Computed values

r²SCAN ΔSCF on r²SCAN+rVV10 geometries run on bare Co(0001), C atom (in C2H5; bonded to 2 H and C, and to 3 Co of the surface) of reacted EtI (split into C2H5 (on Co) and I (on Co)), coverage 1.19 per nm² (remark: its lab check passed, but had no case like this; other products may be lower) finished: core-level C 1s binding energy (from the Fermi level, calibrated to one measured line) = 284.10 eV